Computed values

Al4Ni11Cu [Pm-3m]
functional: LDA
D(E) averaged from about 0.4 eV below to about 0.4 eV above EF: 0.818 states/eV per atom

VTa3O8 [C222]
functional: PBE
remark: doubtful
D(E) averaged from about 0.4 eV below to about 0.4 eV above EF: 0.299 states/eV per atom

NiMoP [P-62m]
functional: PBE
D(E) averaged from about 0.4 eV below to about 0.4 eV above EF: 0.653 states/eV per atom

NiCo4Si10 [C2/m], neutral Si vacancy (VSi) (site 3 of 5), supercell of 45 atoms
functional: r2SCAN
D(E) averaged from about 0.4 eV below to about 0.4 eV above EF: 0.295 states/eV per atom

Cu2Mg Laves phase, substitutional Ag on the Cu site (AgCu), 1 in every 16 substituted
functional: r2SCAN
D(E) averaged from about 0.4 eV below to about 0.4 eV above EF: 0.365 states/eV per atom

NiCuAl2 [Cm]
functional: r2SCAN
D(E) averaged from about 0.4 eV below to about 0.4 eV above EF: 0.236 states/eV per atom

PbFeHf [P-62m]
functional: PBE
D(E) averaged from about 0.4 eV below to about 0.4 eV above EF: 0.844 states/eV per atom
spin polarisation of the electronic states near the Fermi level: -10.66 %
maximum local spin moment: 1.642 μ_B

PtSnSe4 [C2/c]
functional: PBE+D3(BJ)
remark: doubtful
D(E) averaged from about 0.4 eV below to about 0.4 eV above EF: 0.123 states/eV per atom

FePtNi6 [P4/mmm], Au substituting for Ni (next to 8 Ni and 4 Pt), 8.33% Au
functional: PBEsol
D(E) averaged from about 0.4 eV below to about 0.4 eV above EF: 1.153 states/eV per atom
spin polarisation of the electronic states near the Fermi level: -45.41 %
net spin magnetisation per cell: 12.57 μ_B
maximum local spin moment: 2.818 μ_B

NiPtCo2 [Pmmm]
functional: PBE
D(E) averaged from about 0.4 eV below to about 0.4 eV above EF: 1.131 states/eV per atom
spin polarisation of the electronic states near the Fermi level: -64.52 %
maximum local spin moment: 1.791 μ_B

YNbC2 [R-3m], neutral C vacancy, 28-atom cell
functional: PBE
D(E) averaged from about 0.4 eV below to about 0.4 eV above EF: 0.272 states/eV per atom

Ge2SiC [R3m], substitutional Sb on the Si site (SbSi), 1 in every 7 substituted
functional: revPBE
D(E) averaged from about 0.4 eV below to about 0.4 eV above EF: 0.178 states/eV per atom

MoTiSe2Te2 [P-6m2], biaxially strained by -0.8% in the ordered crystal's own (0001) plane
functional: PBE+D3(BJ)
D(E) averaged from about 0.4 eV below to about 0.4 eV above EF: 0.529 states/eV per atom

Sn2GeSi [P3m1], neutral antisite Ge on the Si sublattice (GeSi) (next to 1 Ge and 3 Sn), supercell of 32 atoms
functional: LAK
D(E) averaged from about 0.4 eV below to about 0.4 eV above EF: 0.085 states/eV per atom

CuAu2 [P-3m1], neutral H at an interstitial site (H_i), supercell of 27 atoms
functional: PBE
D(E) averaged from about 0.4 eV below to about 0.4 eV above EF: 0.293 states/eV per atom

ZnCuO2 [P3m1], substitutional F on the O site (FO) (site 3 of 6), 1 in every 18 substituted
functional: r2SCAN+D3(BJ)-ATM
D(E) averaged from about 0.4 eV below to about 0.4 eV above EF: 0.639 states/eV per atom